Simulation summary

In-Ga-Zn oxide (amorphous, 1:3:6 metal atomic ratio), O atom (neighbours Ga at 1.81 Å (which has 4 O), Zn at 1.96 Å (5 O), In at 2.11 Å (6 O)), defect-free quenched configuration #6, spectral broadening 1 eV, measured ZnO peak used as the energy calibration standard / r2SCAN with half a core hole (remark: not checked against measurements; a learned potential made the glass) / O K-edge absorption cross section at the 1st of 3 peaks 1.05 Mb / O K-edge XANES peak height (absolute cross section, 2nd of 3 peaks) 0.80 Mb / O K-edge XANES peak cross-section (peak 3 of 3) 0.38 Mb
amorphous indium gallium oxide with an atomic In:Ga ratio of 2:1, O atom (neighbours Ga at 2.04 Å (which has 5 O), In at 2.25 Å (6 O), In at 2.28 Å (6 O), In at 2.32 Å (6 O)), defect-free quenched configuration #6, spectral broadening 1 eV, measured ZnO peak used as the energy calibration standard / r2SCAN with half a core hole (remark: not checked against measurements; a learned potential made the glass) / O K-edge absorption cross section at the 1st of 2 peaks 1.17 Mb / O K-edge XANES peak height (absolute cross section, 2nd of 2 peaks) 0.99 Mb
amorphous gallium zinc oxide with an atomic Ga:Zn ratio of 2:1, O atom (of a hydroxyl; neighbours Ga at 1.88 Å (which has 4 O), Zn at 2.02 Å (4 O); H at 0.980 Å; 0.98 Å from the defect) at interstitial H (charge +1; as a hydroxyl; nearest metals Ga at 2.4 Å, Zn at 2.4 Å, Ga at 2.6 Å, Ga at 3.1 Å and Ga at 3.3 Å), 1 eV broadening applied, energy calibrant: measured ZnO peak / LAK with a full core hole on r2SCAN geometries (remark: not checked against measurements; a learned potential made the glass) / O K-edge absorption cross section at the 1st of 4 peaks 1.05 Mb / O K-edge XANES peak height (absolute cross section, 2nd of 4 peaks) 1.24 Mb / O K-edge XANES peak cross-section (peak 3 of 4) 0.92 Mb / O K-edge XAS peak cross-section (peak 4 of 4) 0.48 Mb
amorphous gallium zinc oxide with an atomic Ga:Zn ratio of 5:1, O atom (neighbours Ga at 1.79 Å (which has 4 O), Ga at 1.96 Å (5 O), Zn at 1.97 Å (4 O)), defect-free quenched configuration #8, spectral broadening 1 eV, measured ZnO peak used as the energy calibration standard / r2SCAN with a full core hole (remark: not checked against measurements; a learned potential made the glass) / O K-edge absorption cross section at the 1st of 2 peaks 1.14 Mb / O K-edge XANES peak height (absolute cross section, 2nd of 2 peaks) 0.76 Mb
amorphous In-Ga oxide (In:Ga = 1:5), O atom (neighbours Ga at 1.78 Å (which has 5 O), Ga at 1.78 Å (4 O); 3.88 Å from the defect) at an O vacancy (charge 0; the missing O was bonded to 2 In and 2 Ga; nearest metals Ga at 1.0 Å, Ga at 2.2 Å, In at 2.2 Å, In at 2.8 Å and Ga at 3.2 Å), 1 eV broadening, energy scale calibrated to ZnO's measured peak / r2SCAN with half a core hole (remark: not checked against measurements; a learned potential made the glass) / O K-edge absorption cross section at the 1st of 3 peaks 0.98 Mb / O K-edge XANES peak height (absolute cross section, 2nd of 3 peaks) 1.12 Mb / O K-edge XANES peak cross-section (peak 3 of 3) 0.53 Mb
low-density non-crystalline InGaZnO4 (mass density 4.75 g/cm³), O atom (neighbours Ga at 1.85 Å (which has 4 O), In at 2.02 Å (5 O), Zn at 2.07 Å (4 O)), defect-free quenched configuration #7, spectral broadening 1 eV, measured ZnO peak used as the energy calibration standard / r2SCAN with a full core hole (remark: not checked against measurements; a learned potential made the glass) / O K-edge absorption cross section at the 1st of 2 peaks 1.05 Mb / O K-edge XANES peak height (absolute cross section, 2nd of 2 peaks) 0.72 Mb
In-Ga-Zn oxide (amorphous, 1:2:1 metal atomic ratio), O atom (neighbours Ga at 1.81 Å (which has 4 O), In at 2.01 Å (5 O), Zn at 2.48 Å (5 O)), defect-free quenched configuration #6, spectral broadening 1 eV, measured ZnO peak used as the energy calibration standard / r2SCAN with half a core hole (remark: not checked against measurements; a learned potential made the glass) / O K-edge absorption cross section at the 1st of 3 peaks 0.88 Mb / O K-edge XANES peak height (absolute cross section, 2nd of 3 peaks) 1.05 Mb / O K-edge XANES peak cross-section (peak 3 of 3) 0.46 Mb
amorphous In-Ga-Zn oxide (In:Ga:Zn = 1:4:1), O atom (neighbours Ga at 1.83 Å (which has 4 O), Ga at 1.87 Å (4 O), In at 2.21 Å (6 O)), defect-free, quenched sample 4, 1 eV broadening, energy scale calibrated to ZnO's measured peak / r2SCAN with a full core hole (remark: not checked against measurements; a learned potential made the glass) / O K-edge absorption cross section at the 1st of 3 peaks 1.27 Mb / O K-edge XANES peak height (absolute cross section, 2nd of 3 peaks) 0.95 Mb / O K-edge XANES peak cross-section (peak 3 of 3) 0.96 Mb